Calculated properties

HSE06 predicts that YScAlN$_{3}$ (C2/c, no. 15) (remark: doubtful: it includes the strain energy of another functional's geometry) has a ΔH$_{mix}$ relative to Sc$_{2}$AlN$_{3}$ (Immm) and Y$_{2}$AlN$_{3}$ (Immm) of 36.25 meV atom⁻¹. PBE gives Y$_{3}$ScAl$_{2}$N$_{6}$ (C2, no. 5) (remark: doubtful: the cell and its end members may not have kept one structure) a ΔH$_{mix}$ relative to Sc$_{2}$AlN$_{3}$ (Immm) and Y$_{2}$AlN$_{3}$ (Immm) of 19.80 meV atom⁻¹.